Computed values

| crystal | symmetry | system | functional | remark | result |
|---|---|---|---|---|---|
| chalcopyrite zinc silicon phosphide | I$\bar{4}$2d | biaxially strained by +2% in the (100) plane | PBEsol | - | energy relative to the unstrained cell 6.345 meV/atom; mean in-plane stress, positive in tension 2.835 GPa |
| ordered Mg$_{0.5}$Cd$_{0.25}$Zn$_{0.25}$S | R3m | - | PBEsol | - | hole mass (harmonic mean over directions) 1.173 m_e; shear modulus (Hill average) 44.45 GPa; Young's modulus (Hill average) 113.4 GPa; elastic constant C11 140.5 GPa; elastic constant C12 59.10 GPa |
| In2BiSbTe4 | P2/m | - | WC | doubtful: it includes the strain energy of another functional's geometry | formation energy -0.20 eV/atom |
| LiScCuAl | F-43m | on the lattice of LiScAuAl | HSE12s | - | density of states within about 0.2 eV of the Fermi level 0.182 states/eV per atom; mean Fermi velocity 4.039 10⁵ m/s |
| In4Al2NSb3As2 | Pm | - | PBEsol | - | transverse speed of sound in a polycrystal 2.154 km/s; elastic Debye temperature 240.1 K |
| AgCuFr$_2$S$_4$Ti | C222 | -2% strain applied along the [010] axis | r2SCAN | without LO-TO splitting | highest zone-center phonon 421 cm-1 |
| ordered GaP$_{0.4}$As$_{0.2}$Sb$_{0.4}$ | I$\bar{4}$m2 | lattice fixed to that of In$_5$P$_2$AsSb$_2$ | PET-MAD-S 1.6 (machine-learned potential) | without LO-TO splitting | highest zone-center phonon 283 cm-1 |
| ordered Ga$_{0.4}$Al$_{0.6}$N | I4/mmm | pressurized to 4 GPa | PET-OMAD-S (machine-learned potential) | - | volume 8.6 Å³/atom |